DFT results

HfPt2Si in Cmcm, compare: mixture
functional: BEEF-vdW against the same mixture relaxed again
E(compound) − E(competing-phase mixture) in BEEF-vdW: 28 meV atom⁻¹

Au3Bi4O12 in Im-3, compare: mixture
functional: BEEF-vdW against the same mixture relaxed again
E(compound) − E(competing-phase mixture) in BEEF-vdW: 29 meV atom⁻¹

Mg2Na3SbS6 in C2/m, compare: mixture
functional: BEEF-vdW against the same mixture relaxed again
E(compound) − E(competing-phase mixture) in BEEF-vdW: -8 meV atom⁻¹